Calculated properties

According to r2SCAN+rVV10//rev-vdW-DF2, the reaction cyclo[CCH2CH2CHCCH2CHCH]* → cyclo[CCH2CHCHCCH2CHCH]* + H* on Rh(100) (remark: not checked against measurements) has an energy of reaction with all species adsorbed separately of -0.26 eV.
At the HSE06 on r2SCAN geometries level, a Ga atom (bonded to 4 O and 1 H; to 4 O without the defect; 1.62 Å from the defect) at an O vacancy holding one H (charge +1; as H on metal; the missing O was bonded to 2 Ga and 1 Zn; nearest metals Ga at 1.6 Å, Zn at 1.9 Å, Ga at 2.1 Å, Zn at 3.4 Å and Zn at 3.7 Å) in amorphous gallium-zinc oxide (2:1 Ga:Zn) (remark: such values missed their lab check; a learned potential made the glass) shows a quadrupole interaction constant C_Q of the ⁷¹Ga nucleus of -16.9 MHz.